formula; space group; case; functional; remark; calculated band gap E_g [eV]
Zn3Se2Te; Imm2; -; MS2; -; 1.34
HgZn4SSe4; I-4m2; -; DFT-HSE06; -; 1.64
In4N2PSb; P3m1; -; GAM; -; 0.00
Nb3VSi2C2; P3m1; in the Nb3VGa2C2 lattice; DFT-HSE06; -; 0.00
Cd3ZnTe3S; Pmm2; +1% axial strain in the [001] direction; DFT (LDA); doubtful: the gap is so narrow that the bands may be crossed or inverted; 0.12
aluminum niobium carbide (AlNb2C2); Immm; -; DFT-r2SCAN; -; 0.00
Pt3Pd; Pm-3m; -; DFT-HSE06; -; 0.00
cobalt aluminum silicide (Co2AlSi2); P-3m1; -; HSE12s; -; 0.00
SrZn2 intermetallic; P6/mmm; -; DFT-HSE06; -; 0.00
Al2NP; Cm; -3% axial strain in the [100] direction; SCAN; -; 0.53
PdAl3; P21/m; -; HISS; -; 0.00
BiTeF; P3m1; -; r2SCAN+D3(BJ)-ATM+SOC; -; 0.50
calcium silver gallium sulfide (CaAg2GaS4); I-42m; -; DFT-HSE06; -; 0.00
Ag2CdGeSe3Te; Cm; (010)-plane biaxial strain: +0.8%; HSEsol; -; 0.62
magnesium cadmium molybdenum nitride (MgCdMo2N4); P-3m1; -; DFT-HSE06; doubtful; 0.42
Be8Se7O; P3m1; -; DFT-HSE06; -; 2.97